We ran HISS on V_O defect in the interface region of a-HfO2 on a-In2O3 (2.0 Å into the amorphous HfO2 from interface 1) (remark: one site in one model; one charge is only metastable; includes a wider rearrangement of the stack; a lower structure may be missing; the same calculation in HSE06 missed its lab check) and found that its trap energy E_T − E_V for the +2/0 transition, with respect to the a-In2O3 valence band is 4.04 eV.